W2S3Te (Cm), sheet, 2 layers by HISS => calculated lowest direct bandgap 1.089 eV
I<sub>6</sub>Li<sub>2</sub>Se (R-3, #148), ultrathin sheet, 3 ML by DFT-LDA => calculated lowest direct bandgap 1.696 eV
CdNa<sub>2</sub>STe (P3m1, #156), (11-20) facet, 9.1 Å slab by N12-SX => calculated lowest direct bandgap 2.673 eV
InSb (P42/mnm) by HSE06 hybrid DFT => calculated lowest direct bandgap 0.331 eV; vs measured: InSb (zincblende, F-43m): band gap = 0.17 eV (300 K)